We ran r²SCAN+rVV10 on wurtzite AlN with Ca on 16.7% of the cation sites and Zr on 16.7% of the cation sites ((0001) film at 0% biaxial strain, one quasi-random Al32Ca8Zr8N48 cell) and found that its mean Born effective charge of Al (perpendicular to c) is 2.64 e, its mean Born effective charge of Al (along c) is 2.74 e, its mean Born effective charge of Ca (perpendicular to c) is 2.18 e, its mean Born effective charge of Ca (along c) is 2.25 e, its mean Born effective charge of Zr (perpendicular to c) is 3.78 e and its mean Born effective charge of Zr (along c) is 4.03 e.